Simulation summary

## monoclinic hafnium oxide (P2_1/c), Sr–W defect pair (Sr_Hf–W_Hf), charge -2, spin 1, about C1 symmetry, nucleus: O with 2 Hf at 2.04 to 2.09 Å and 1 W at 2.08 Å, 2.08 Å from the atom with the most spin
DD-PBE0 on HSE06 geometries results
isotropic ¹⁷O hyperfine coupling a: 2.56 MHz
axial ¹⁷O hyperfine coupling b (A∥ = a + 2b): -2.46 MHz
quadrupole coupling eQVzz/h of ¹⁷O: -2.96 MHz
net spin on the atom (in its Voronoi cell): 0.077 electrons